Simulation summary

[r²SCAN] ordered Mg0.2Zn0.8Se (P3m1, trigonal), (11-20) slab, terminated by MgZn4Se5 over MgZn4Se5: change in distance of the outermost Mg atoms from the slab midplane on relaxation = -0.19 Å
[r²SCAN+rVV10] AsO2 (Pnma), (100) surface, ending in O (out of 3 O) over As, 2 O (out of 3 O) and As: change in distance of the outermost O atoms from the slab midplane on relaxation = -0.14 Å
[r²SCAN] Y3RhSi3 (C2/m, monoclinic), (010) slab, terminated by Y3RhSi3 over Y3RhSi3: change in distance of the outermost Rh atoms from the slab midplane on relaxation = -0.25 Å, change in distance of the outermost Y atoms from the slab midplane on relaxation = -0.02 Å, change in distance of the outermost Si atoms from the slab midplane on relaxation = -0.02 Å
[r²SCAN] NiRh2Se4 (C2/m, monoclinic), (100) slab, terminated by half a plane of Ni over 2 Se: change in distance of the outermost Ni atoms from the slab midplane on relaxation = -0.37 Å
[r²SCAN] YCuAgIn (F-43m), (100) surface, ending in half a plane of CuAg over YIn: change in distance of the outermost Ag atoms from the slab midplane on relaxation = -0.13 Å, change in distance of the outermost Cu atoms from the slab midplane on relaxation = -0.46 Å
[r²SCAN] Sc5In2Te2 (Cmce, orthorhombic), (001) slab, terminated by 2 Sc over In: change in distance of the outermost Sc atoms from the slab midplane on relaxation = -0.29 Å
[r²SCAN+rVV10] Ca3Mg2Cu2Sb4 (P-3m1, trigonal), (0001) slab, terminated by Mg over Sb: change in distance of the outermost Mg atoms from the slab midplane on relaxation = -0.19 Å
[r²SCAN] ZrRuIrGa (F-43m, cubic), (100) slab, terminated by half a plane of RuIr over ZrGa: change in distance of the outermost Ru atoms from the slab midplane on relaxation = -0.30 Å, change in distance of the outermost Ir atoms from the slab midplane on relaxation = -0.31 Å
[r²SCAN+U] CaNi(CO3)2 (R-3), (10-14) surface, ending in O over O and C: change in distance of the outermost O atoms from the slab midplane on relaxation = -0.13 Å
[r²SCAN] Sc3Zn5 (I4/mmm, tetragonal), (101) slab, terminated by half a plane of Sc over Zn and Sc: change in distance of the outermost Sc atoms from the slab midplane on relaxation = -0.15 Å
[r²SCAN] Cu2GaF6 (Pnnm, orthorhombic), (100) slab, terminated by 2 F over F: change in distance of the outermost F atoms from the slab midplane on relaxation = -0.37 Å
[r²SCAN] ScInO3 (R-3, rhombohedral), (01-12) slab, terminated by 2 O over ScIn: change in distance of the outermost O atoms from the slab midplane on relaxation = -0.07 Å